Simulation summary

diffusion of the interstitial F along the coincidence interface of Al3Sc(111) with O-terminated α-quartz SiO2(0001), matched at 3:4 surface cells, rotated by 30°, SiO2 strained by 1.7% and 1.7% by PBEsol (remark: the same calculation in r2SCAN missed its lab check; an idealized interface; a lower structure may exist) -> E$_{seg}$ relative to the same defect in bulk Al$_3$Sc (negative = bound) -3.28 eV
diffusion of the interstitial C along the Σ11 (113)[1-10] symmetric tilt grain boundary in L12 Al3Sc by RPBE (remark: not checked against measurements) -> E$_{seg}$ relative to the same defect in bulk Al$_3$Sc (negative = bound) -0.37 eV